Calculated properties

| Compound | Space group | System | Theory | Remark | Result |
|---|---|---|---|---|---|
| Sn6SiO8 | F-43m | at p = 2.5 GPa | DFT (PBEsol) | - | wavenumber of the lowest-lying optical phonon at the Brillouin zone centre (negative if imaginary) -52.51 cm-1 |
| MgCdZn3Se5 | R3m | - | PET-OMat-S+D3(BJ) (machine-learned potential) | - | wavenumber of the lowest-lying optical phonon at the Brillouin zone centre (negative if imaginary) 25.33 cm-1; κl,avg (300 K) 4.710 W m⁻¹ K⁻¹; phonon thermal conductivity perpendicular to the c-axis at 300 K 5.738 W m⁻¹ K⁻¹; c-axis phonon thermal conductivity κph at T = 300 K 2.652 W m⁻¹ K⁻¹; isotropic average of the lattice thermal conductivity tensor at 300 K in the absence of isotopic disorder 4.862 W m⁻¹ K⁻¹ |
| Rb2CuF5 | P4/mmm | - | DFT (PBEsol) | not the ground state; doubtful | wavenumber of the lowest-lying optical phonon at the Brillouin zone centre (negative if imaginary) 66.31 cm-1 |
| BeCd2Zn5S8 | R3m | - | MACE-MPA-0 (machine-learned potential) | - | wavenumber of the lowest-lying optical phonon at the Brillouin zone centre (negative if imaginary) 25.95 cm-1 |